Computed values

According to GGA-PBEsol, Ge (001) (7.1 Å film with H-terminated surfaces) has an excess energy per unit surface area vs. the bulk and free H2 molecules of 0.598 J m⁻². According to SCAN, 3C-CSi (110) (7.7 Å film with H-terminated surfaces) (remark: doubtful: it includes the strain energy of another functional's geometry) has an excess energy per unit surface area vs. the bulk and free H2 molecules of -0.077 J m⁻². According to GGA-PBEsol, zinc-blende Si0.5Ge0.5 (110) in F-43m, No. 216 (9.9 Å film with H-terminated surfaces) (remark: doubtful: it includes the strain energy of another functional's geometry) has an excess energy per unit surface area vs. the bulk and free H2 molecules of 0.241 J m⁻².